First-principles data

1. CuGeF$_{6}$ in R$\bar{3}$, cell parameters taken from CuSiF$_{6}$: WC total magnetic moment per atom 0.12 μ_B/atom
2. IrCo5 in P-62m: r2SCAN+rVV10 average volume per atom 11.3 Å3/atom
3. Ca$_{6}$TaSO$_{7}$ in F$\bar{4}$3m: CHGNet 0.3.0 (machine-learned potential) bulk elastic modulus 71 GPa
4. Ge$_{4}$SeTe$_{3}$ in Cm: LDA (remark: doubtful: it includes the strain energy of another functional's geometry) formation enthalpy -0.10 eV/atom
5. MoPd12 in Im-3: r2SCAN average volume per atom 15.5 Å3/atom
6. Rb$_{2}$LiInH$_{6}$ in Fm$\bar{3}$m: HSE06 computed minimum direct energy gap 2.537 eV, reciprocal of the direction-averaged inverse hole effective mass 0.502 m₀
7. K$_{4}$Ta$_{3}$NbO$_{12}$ in Im$\bar{3}$m, +2% (111) biaxial strain: r2SCAN+rVV10 computed minimum direct energy gap 2.289 eV
8. La$_{2}$TiScSe$_{6}$ in Fm$\bar{3}$m, at p = 1 GPa: MS2 average DOS within approximately ±0.2 eV of the Fermi level 0.429 states/eV per atom
9. Ni$_{8}$B$_{3}$C in P422, +2.4% (110) biaxial strain: PBEsol average DOS within approximately ±0.4 eV of the Fermi level 0.633 states/eV per atom, total energy per atom referenced to zero strain 13.13 meV/atom, mean biaxial stress (tension positive) 10.04 GPa
10. Cr2Pt3 in I4/mmm: MS0 average DOS within approximately ±0.2 eV of the Fermi level 0.765 states/eV per atom, spin polarization P close to the Fermi level 40.27 %
11. LuGa$_{2}$Al$_{2}$ in I4/mmm, +1% (001) biaxial strain: WC average DOS within approximately ±0.2 eV of the Fermi level 0.421 states/eV per atom
12. NiS$_{2}$ in P6$_{3}$mc, uniaxial strain ∥ [11$\bar{2}$0]: -2.4%: r2SCAN+D3(BJ) mean transverse normal strain 0.814 %
13. Y$_{6}$FeBi$_{2}$ in P$\bar{6}$2m: HSE06 total magnetic moment per atom 0.08 μ_B/atom
14. W$_{2}$Si$_{3}$Ge in Amm2: r2SCAN formation enthalpy 0.12 eV/atom
15. FeAg$_{3}$ in Pm$\bar{3}$m: LDA (remark: not the ground state) computed band gap 0.00 eV
16. YPt$_{2}$Si in P6$_{3}$/mmc: r2SCAN+rVV10 (remark: doubtful: it includes the strain energy of another functional's geometry) formation enthalpy -1.15 eV/atom
17. La$_{3}$Al$_{2}$In$_{4}$ in C2/m: PET-OMAD-S (machine-learned potential) average volume per atom 26.0 Å3/atom
18. Ni7PtSn8 in P-3m1, -0.75% uniaxial strain along [1-100]: r2SCAN average volume per atom 17.4 Å3/atom
19. KAuTeSe$_{2}$ in C2/c: PBEsol effective mass of electrons 0.30 m₀
20. Pt$_{2}$ZnSi$_{2}$ in C2/m: LDA (remark: without LO-TO splitting) maximum zone-center phonon frequency (no LO-TO splitting) 472 cm-1
21. MnAl$_{6}$Ge$_{2}$ in P$\bar{6}$2m: PBEsol average DOS within approximately ±0.2 eV of the Fermi level 0.386 states/eV per atom
22. Lu$_{2}$Cu$_{2}$SrPbTe$_{6}$ in Amm2: r2SCAN (remark: doubtful: two programs disagree under PBEsol) effective mass of electrons 0.49 m₀
23. InVO$_{4}$ in I4$_{1}$/a: PBEsol effective mass of electrons 1.11 m₀
24. Ag$_{2}$CdSnSe$_{2}$Te$_{2}$ in C2: r2SCAN average volume per atom 30.8 Å3/atom